DFT results

An O atom (bonded to 2 Ga and 1 Zn; 2.65 Å from the defect) at an O vacancy (charge 0; the missing O was bonded to 2 In and 1 Ga; nearest metals Ga at 1.2 Å, In at 1.8 Å, In at 2.6 Å, Ga at 3.3 Å and Zn at 3.6 Å) in amorphous InGaZnO4 with a low mass density of 5.53 g cm⁻³ was studied in LAK on r2SCAN geometries (remark: such values missed their lab check; a learned potential made the glass), where its C_Q (e²qQ/h) of ¹⁷O equals 4.86 MHz.